Calculated properties

* thermal ALD of CoSi2 on Si-terminated CoSi2(111) from Co2(CO)8, then SiH3N(CH3)2, doses: 10 Pa for 2 s then 100 Pa for 10 s, with 5 s purges: a mean-field microkinetic model on rev-vdW-DF2 (worse than guessing on published processes) (remark: this model missed its lab check; growth from the precursor alone may be false; the model has no sink for the precursor's carbon, so any that stays limits growth; saturation is unsure, as dense layers rebuild the surface; no growth of CoSi2, with solid SiC favoured; that may be false, as this functional puts deposition too far uphill) net GPC (Co, 100 °C) 0.00 atoms/nm², net GPC (Si, 100 °C) 0.00 atoms/nm²
* thermal ALD of CoSi on Co/Si-terminated CoSi(100) from Co(tmeda)Cl2, then SiH3CH3, doses: 10 Pa for 2 s then 100 Pa for 10 s, with 5 s purges, tmeda: tetramethylethylenediamine: a mean-field microkinetic model on r2SCAN+rVV10//rev-vdW-DF2 (worse than guessing on published processes) (remark: this model missed its lab check; growth from the precursor alone may be false; the precursor already loosens a ligand as it lands; the model has no sink for the precursor's carbon, so any that stays limits growth; some by-products' volatility is assumed; the slab's lower magnetic state isn't used; no growth of CoSi; that may be false, as this functional puts deposition too far uphill) net GPC (Co, 100 °C) 0.00 atoms/nm², net GPC (Si, 100 °C) 0.00 atoms/nm²